{"formula": "Cu2Se3Si(100) slab", "sg": "Cmc21", "case": "film thickness 17.2 Å", "xc": "DFT (LDA)", "calculated band gap [eV]": 1.0}
{"formula": "Cu3SbTe4(100) slab", "sg": "I-42m", "case": "film thickness 9.0 Å", "xc": "HISS", "remark": "doubtful: it includes the strain energy of another functional's geometry", "surface energy σ [J/m^2]": 0.5}
{"formula": "S5Sc6Se", "sg": "C2/m", "xc": "DFT-PBEsol", "bulk elastic modulus [GPa]": 105}
{"formula": "InNiRuZr", "sg": "F-43m", "case": "Hf_Zr defect, 1 of 8 replaced", "xc": "r²SCAN+SOC", "electronic DOS in a window of about ±0.4 eV centered on the Fermi energy [states/eV per atom]": 0.642}
{"formula": "HfMo6Ta5", "sg": "Immm", "xc": "DFT-PBEsol", "bulk elastic modulus [GPa]": 233}
{"formula": "AlSc2Y", "sg": "P4mm", "xc": "DFT-PBEsol", "Debye temperature from elastic constants [K]": 341.3}
{"formula": "Ca3O12SrZr4", "sg": "Pm", "xc": "MS0", "remark": "doubtful", "direction-averaged hole mass mh (harmonic mean) [m0]": 2.869}
{"formula": "GaAlSe3", "case": "Ge substituting for Ga in a sheet, 1 in 6", "xc": "DFT-PBEsol", "remark": "doubtful", "valence band maximum below the vacuum level [eV]": 5.1}
{"formula": "Ag2LaMg", "sg": "P63/mmc", "case": "In_Ag defect, 1 of 16 replaced", "xc": "WC", "remark": "doubtful: it includes the strain energy of another functional's geometry", "substitution energy [eV]": -0.2}
{"formula": "Ta4Al5", "sg": "I4/mmm", "case": "(110) surface, 12.5 Å film", "xc": "r²SCAN-L", "electronic DOS in a window of about ±0.2 eV centered on the Fermi energy [states/eV per atom]": 0.469}
{"formula": "Hf2Se3TaTe3", "sg": "P3m1", "case": "neutral v_Hf defect (next to 6 Te), 36-atom supercell, elemental reference states", "xc": "HSE06+D3(BJ)", "remark": "doubtful: it includes the strain energy of another functional's geometry", "defect formation energy [eV]": 5.2}
{"formula": "ilmenite nickel titanate", "sg": "R-3", "observed": "ordered moment 2.2 μB (trigonal, for Ni, 4.2 K)", "xc": "DFT-r2SCAN", "remark": "not the ground state", "largest local magnetic moment (spin contribution) [μ_B]": 1.627}
{"formula": "C2TiV2", "sg": "Immm", "case": "N_C defect, with 25% nitrogen", "xc": "DFT-PBEsol", "electronic DOS in a window of about ±0.4 eV centered on the Fermi energy [states/eV per atom]": 0.434}
{"formula": "CaF2-type platinum dialuminide", "case": "Mn_Pt defect, 1 of 8 replaced", "xc": "DFT-r2SCAN", "electronic DOS in a window of about ±0.4 eV centered on the Fermi energy [states/eV per atom]": 0.415, "spin polarization around the Fermi energy [%]": -7.06, "net μ_spin per cell [μ_B]": 2.902, "largest local magnetic moment (spin contribution) [μ_B]": 3.074}
{"formula": "Ni4O5Zn(100) slab", "sg": "C2/m", "case": "film thickness 4.3 Å", "xc": "DFT-HSE06", "remark": "not the ground state", "net magnetic moment μ [μ_B/atom]": 0.4}
{"formula": "stibioclaudetite (AsO3Sb)", "case": "Pb_Sb defect, 1 of 8 replaced", "xc": "r²SCAN+rVV10", "remark": "doubtful: it includes the strain energy of another functional's geometry", "substitution energy [eV]": 1.4}
{"formula": "S4Se4Sn3W", "sg": "R3m", "case": "neutral v_Sn defect, 48-atom supercell, elemental reference states", "xc": "DFT-r2SCAN", "defect formation energy [eV]": 2.2}
{"formula": "Cr2FeO8Sr", "sg": "P-3m1", "case": "neutral H_i defect, supercell of 36 atoms", "xc": "DFT-r2SCAN", "greatest distance moved by any host atom [angstrom]": 0.379}
{"formula": "Ta3NbC", "sg": "C2/m", "case": "(110) surface, 9.4 Å film", "xc": "HSE12s", "work function [eV]": 3.5}
{"formula": "Ti3Rh2NiGaAl2", "sg": "Amm2", "case": "Nb substituting for Ti (site 1 of 2), 11.1% Nb", "xc": "r²SCAN+rVV10", "electronic DOS in a window of about ±0.4 eV centered on the Fermi energy [states/eV per atom]": 0.479}
{"formula": "GeNi8", "sg": "I4/mmm", "case": "neutral v_Ni defect (next to 2 Ge and 10 Ni), supercell of 27 atoms", "xc": "DFT-r2SCAN", "remark": "doubtful: the average over energy may be far from the value at the Fermi level itself, and can even change the other way", "spin polarization around the Fermi energy [%]": -58.47}
{"formula": "ordered Mg0.75Cd0.25Se", "sg": "P-43m", "xc": "DFT-PBEsol", "volume [Å³ per atom]": 27}
{"formula": "yttrium disulfide (YS2)", "sg": "P21/c", "case": "(001) face, film thickness 7.7 Å", "xc": "DFT-HSE06", "valence band maximum below the vacuum level [eV]": 6.9}
{"formula": "Mo2P3", "sg": "P-6m2", "xc": "DFT-PBEsol", "electronic DOS in a window of about ±0.4 eV centered on the Fermi energy [states/eV per atom]": 0.220}